First-principles data

formula; space group; functional; remark; total energy with respect to the P63mc structure [meV per atom]
3C-SiC; F4̄3m; PBE; doubtful: it includes the strain energy of another functional's geometry; 0.49